Computed values

## Al-terminated RuAl(100) with subsurface interstitial O, O coverage 5.6 atoms/nm² (4 per cell), most weakly bound atom at its most stable subsurface site within 2.15 Å of the surface, the rest staying adsorbed
r2SCAN+rVV10 on rescaled rev-vdW-DF2 geometries results
remark: the same calculation in rev-vdW-DF2 missed its lab check on pure metals; metastable, as a structure with another adatom moved lies lower
relative energy vs. surface O: 3.13 eV

## O at a subsurface interstitial site of Ir(111), most favorable subsurface site in the 2.15–4.3 Å depth range for the most weakly adsorbed atom at a coverage of 15.5 O atoms per nm² (9 per supercell), the rest left on the surface
rev-vdW-DF2 results
remark: this method missed its lab check on pure metals; reference state: metastable, as a structure with a displaced host atom lies lower
relative energy vs. surface O: 2.01 eV